| compound | symmetry | theory | remark | m_e* [m_0] |
|---|---|---|---|---|
| MgBeZn2Se4 | R3m | LMBJ | - | 0.22 |
| Ti3S2O4 | C2/m | TM | doubtful | 1.97 |
| LiNaMoSe4 | I-4 | r2SCAN | - | 1.16 |
| RbAgTe | P63/mmc | r2SCAN | - | 0.11 |
| Ca2Sc3GaTe8 | Pm | HLE17 | - | 1.02 |
| Li2ScGaTe4 | I-4 | r2SCAN | - | 0.62 |
| Ca2LaNbO6 | I4/m | r²SCAN+rVV10 | - | 0.96 |
| Al4PBiSb2 | R3m | HSE06 | - | 0.12 |
| Cs2CaCl2I2 | I4/mmm | PBEsol | - | 0.46 |
| Cd2Sn2AsP3 | C2 | mBJ | - | 0.09 |
| ScInGaAl3P6 | P3 | PBEsol | - | 0.53 |
| MgZnSeTe | R3m | BEEF-vdW | - | 0.13 |